Formula & Symmetry & Case & Theory & Result \\
\hline
chalcopyrite-type ZnSnP$_{2}$ & - & copper-on-tin substitution (CuSn), 1 of 8 replaced & DFT-r2SCAN & lattice constant a 5.615 Å; lattice constant c 11.15 Å; mean distance from the doped site to its 4 nearest neighbours 2.289 Å; change in volume per atom -2.667 % \\
Cd$_{2}$HgAsI$_{3}$ & Pm & - & DFT-r2SCAN & lattice constant a 7.518 Å; lattice constant b 4.606 Å; lattice constant c 7.877 Å \\
Cs2OsO2Cl4 & I4/mmm & - & DFT-HSE06 & lattice constant a 7.387 Å; lattice constant c 10.10 Å \\
SnS$_{2}$ & Fd-3m & germanium-on-tin substitution (GeSn), 1 of 16 replaced & DFT-HSE06 & lattice constant a 10.39 Å; mean distance from the doped site to its 6 nearest neighbours 2.430 Å; change in volume per atom -1.091 % \\
RuCuSn$_{4}$ & Fmmm & lead-on-tin substitution (PbSn), 1 of 16 replaced & DFT-r2SCAN & lattice constant a 9.357 Å; lattice constant b 9.405 Å; lattice constant c 11.09 Å; mean distance from the doped site to its 13 nearest neighbours 3.214 Å; change in volume per atom 0.877 % \\
NbNi$_{9}$Si$_{2}$ & P4/mmm & antimony-on-silicon substitution (SbSi), 1 of 8 replaced & DFT-r2SCAN & lattice constant a 3.563 Å; lattice constant c 10.54 Å; mean distance from the doped site to its 12 nearest neighbours 2.571 Å; change in volume per atom 1.703 % \\
Cs$_{6}$Pt$_{3}$CP$_{5}$ & P1 & middle pair & DFT-r2SCAN & lattice constant a 9.298 Å; lattice constant b 10.24 Å; lattice constant c 10.27 Å; shortest distance between the two C atoms 3.806 Å \\
RbHgTlCl6 & P312 & - & DFT-PBEsol & lattice constant a 6.823 Å; lattice constant c 7.189 Å; density 4.028 g/cm³; mean distance to the nearest neighbour 2.685 Å; shortest distance between two atoms 2.603 Å \\